DFT results

Compound	Symmetry	Method	Result	measured
Mg3BiN	Pm-3m	r2SCAN+rVV10	shear modulus 63 GPa; Young's modulus 151 GPa	-
Zr₁₃Re₂	I4/m	DFT (r2SCAN)	shear modulus 31 GPa; Young's modulus 85 GPa	-
Ba₂CuWO₆	Cmc2₁	r2SCAN+U	shear modulus 54 GPa	-
Lu₂Hf₅N₈	I4/mmm	DFT (r2SCAN)	shear modulus 170 GPa; Young's modulus 408 GPa	-
chalcopyrite MgGeSb₂	-	DFT (r2SCAN)	shear modulus 21 GPa; Young's modulus 54 GPa	-
Tm₃As₂S₃	I4/mmm	r2SCAN+rVV10	shear modulus 56 GPa; Young's modulus 139 GPa	-
ordered BeTe₀.₈S₀.₂	Cc	r2SCAN+rVV10	shear modulus 47 GPa; Young's modulus 113 GPa	-
Si₁₆BC₁₄N	P1	DFT (r2SCAN)	shear modulus 196 GPa; Young's modulus 453 GPa	-
Sr₈Au₃Si₁₂	Cmm2	DFT (r2SCAN)	shear modulus 44 GPa; Young's modulus 106 GPa	-
Al₁₀Si₂O₁₉	Pm	DFT (r2SCAN)	shear modulus 69 GPa; Young's modulus 176 GPa	-
La₂AcPo₃	Immm	DFT (r2SCAN)	shear modulus 17 GPa; Young's modulus 47 GPa	-
LiCo4AlO8	F-43m	r2SCAN+U	shear modulus 103 GPa; Young's modulus 265 GPa	-
Ba₆Mg₁₁F₃₄	P1̄	DFT (r2SCAN)	shear modulus 38 GPa; Young's modulus 96 GPa	-
TiSnWO6	P21/c	DFT (r2SCAN)	shear modulus 64 GPa; Young's modulus 163 GPa	-
antiperovskite Na₃HTe	-	DFT (r2SCAN)	shear modulus 20 GPa; Young's modulus 48 GPa	-
tetragonal GeO₂	-	r2SCAN+rVV10	shear modulus 150 GPa; Young's modulus 376 GPa	shear modulus = 150.8 GPa (rutile structure, 298 K, isotropic average), Young's modulus = 378 GPa (tetragonal, isotropic average)